Calculated properties

SrSiO3 (space group Pna2_1); DFT (PBEsol); E_f -3.03 eV per atom [measured: SrSiO3 (C2/c): formation enthalpy = -1601 kJ/mol, or -3.319 eV/atom (298 K)]
Lu4Al3GaC4 (space group Cm); r2SCAN meta-GGA; E_f -0.59 eV per atom
Li2CdSiSe4 (space group I-42m); HSE06 hybrid DFT; E_f -0.95 eV per atom
Co2ZnGe (space group P4/mmm); r2SCAN+rVV10; E_f 0.00 eV per atom